Computed values

single gas-phase pair of neutral Cl and Fe atoms, lowest electronic state found, head-on collision, vs. center-of-mass energy / scalar-relativistic Hartree-Fock (remark: not checked against measurements) / distance of closest approach (at 1000 eV) 0.4759 Å / distance of closest approach (at 3000 eV) 0.3186 Å
Si(100)-(2×1), with one H on each dimer atom, etch step (*Si)2(*SiH)SiH + HF(g) + H2O(g) → (*Si)(*SiH)SiHF + *SiH + H2O(g) (HF breaking the Si-Si back bond, with H2O as the proton's relay), 1.18 nm² cell / r²SCAN+rVV10 (remark: not checked against measurements) / co-adsorption energy of both molecules before reaction (negative if bound) -0.78 eV / reaction energy (from the separated reactants to the separated products) -0.51 eV / reaction energy (from the separated reactants to the adsorbed products, before desorption) -0.86 eV / desorption energy of the gaseous product 0.35 eV
gaseous In(NEtMe)2, name: bis(ethylmethylamido)indium / PBE0-D3(BJ)//ωB97X-D3(BJ) (remark: not checked against measurements) / vertical ionization energy 6.64 eV / vertical electron affinity 1.31 eV / adiabatic electron affinity 1.87 eV / anion vertical detachment energy 2.04 eV
sublimation Cu3(C5ClF6N2)3(s) → Cu3(C5ClF6N2)3(g) (C5ClF6N2 has SMILES FC(F)(F)c1n[n-]c(C(F)(F)F)c1Cl), disordered molecular crystal modeled as ordered, space group P-1, 2 formula units in the primitive cell / PBE0-D4//rev-vdW-DF2 (remark: the same calculation in rev-vdW-DF2 missed its lab check on differences between like compounds) / static sublimation energy (no vibrations) 163.1 kJ/mol / sublimation enthalpy at 298 K (estimated as the static energy minus 2RT) 158.1 kJ/mol / D4 dispersion part of the static sublimation energy 189.5 kJ/mol